Calculated properties

crystal & case & method & remark & activation barrier (from the start of the path) [eV] \\
\hline
H-Si(100) surface (2×1, 1 H on each dimer atom) & etch step F2(g) → F (on a further Si) + F (on the site's neighbour Si), with none of the surface's bonds parted (the first reaction of F2 near the Si-Si back bond of (*Si)2(*SiH)SiH; doped with P; P in place of a subsurface Si, two bonds from the site), 1.18 nm² surface cell & r2SCAN+rVV10 & this method missed its lab check on barriers; another bond may react more easily; for very heavy doping, and the dopant's effect is uncertain by about 0.1 eV; no saddle was found & 0.00 \\